An O vacancy with added H (charge +3; 0.3 Å into the amorphous InGaZnO4 from the interface; nearest its centre are H at 0.0 Å, O at 1.0 Å and Zn at 2.5 Å) in a stack of amorphous SiO₂ on an amorphous InGaZnO₄ substrate (structural model 2) was studied in PBEsol on HSE06 geometries (remark: atoms' shifts narrowly missed their lab check; one small model of the interface; includes a wider rearrangement of the stack; atoms move off their sites; the passivant doesn't stay bonded at the defect), where its defect-induced initial-state In 3d CLS of a single atom at 3.0 Å from the centre of the defect equals 1.36 eV, its defect-induced initial-state O 1s CLS of a single atom at 3.1 Å from the centre of the defect equals 1.00 eV, its defect-induced initial-state O 1s CLS of a single atom at 3.2 Å from the centre of the defect equals 1.08 eV, its defect-induced initial-state Si 2p binding-energy shift for one atom 3.3 Å from the defect center (lower-valued of 2 site types at that distance) equals 0.82 eV, its defect-induced chemical shift of the silicon 2p binding energy (initial state, one atom, higher-valued of 2 environments at 3.3 Å from the defect centre) equals 1.32 eV and its defect-induced initial-state O 1s CLS of a single atom at 3.4 Å from the centre of the defect equals 1.09 eV.